DFT-PBE run on In2GaAl2N5 (space group R3m), C_N (next to 3 Ga and 1 In), 1 out of 15 (remark: doubtful) finished: net spin magnetic moment per cell = 0.148 μ_B, maximum site-projected spin moment = 0.027 μ_B
DFT-PBEsol run on CsAs4F13 (space group I-4), neutral V_F (site 4 of 4), 36-atom supercell (remark: doubtful) finished: maximum site-projected spin moment = 0.133 μ_B
DFT-PBEsol run on TiSnS2Se2 (space group P2/m) finished: density of electronic states g(E) within roughly 0.2 eV on either side of the Fermi level = 0.256 states/eV per atom
SevenNet-l3i5+D3(BJ) (machine-learned potential) run on Be2ZnF6 (space group C222) finished: enthalpy of formation = -2.9 eV atom⁻¹